First-principles data

AgAsSSe (space group P2<sub>1</sub>/m, No. 11) by DFT-PBEsol => density 6.304 g/cm³, average nearest-neighbor distance 2.611 Å, a 6.518 Å, unit cell dimension b 3.797 Å, unit-cell edge length c 6.618 Å, lattice parameter β (conventional cell) 109.1 deg
Cu<sub>2</sub>InAlO<sub>4</sub> (space group P-3m1, No. 164) by SevenNet-l3i5+D3(BJ) (machine-learned potential) => G<sub>H</sub> 48.61 GPa, polycrystalline Young's modulus (Hill) 131.7 GPa, elastic stiffness c11 195.8 GPa, elastic stiffness c12 91.91 GPa, elastic stiffness c13 103.6 GPa, elastic stiffness c33 471.8 GPa